When ScCo<sub>2</sub>Sn in Pm-3m, #221 is calculated with HSE06 hybrid DFT, the magnetization M is 0.47 Bohr magnetons per atom. When ScCo2Sn (Fm-3m) is measured, the saturation moment per atom is 0.255 μB (at 4.2 or 5 K).
We ran DFT (PBEsol) on Cs<sub>2</sub>RbCuF<sub>6</sub> in Fm-3m, #225 and found that its magnetization M is 0.20 Bohr magnetons per atom.
When Sr2FeCuO4 in C2/m (at 4.5 GPa) is calculated with AK13, the magnetization M is 0.00 Bohr magnetons per atom.
When GdCr<sub>2</sub>Ge<sub>2</sub> in I4/mmm, #139 (on the lattice of NpCr2Ge2) is calculated with r2SCAN meta-GGA, the magnetization M is 1.41 Bohr magnetons per atom.
When SrMnSn in P4/nmm, #129 (at 1 GPa) is calculated with DFT (PBEsol), the magnetization M is 0.00 Bohr magnetons per atom.
We ran rVV10 on C<sub>32</sub>H<sub>22</sub>CuN<sub>8</sub>O<sub>4</sub>S<sub>4</sub> in P1, #1 and found that its magnetization M is 0.01 Bohr magnetons per atom.
We ran DFT (PBEsol) on CrCoPt<sub>2</sub> in P4/mmm, #123 (remark: doubtful) and found that its magnetization M is 0.28 Bohr magnetons per atom.
When Mn<sub>2</sub>Ge in P6<sub>3</sub>/mmc, #194 (spins ferromagnetic) is calculated with HSE06 hybrid DFT, the magnetization M is 2.17 Bohr magnetons per atom.